{"formula": "BaSr3O8", "sg": "Pmm2", "xc": "r²SCAN", "remark": "doubtful: the cell and its end members may not have kept one structure", "excess enthalpy over a mechanical mixture of Pnma SrO2 and Pnma BaO2 [meV atom⁻¹]": 19.23}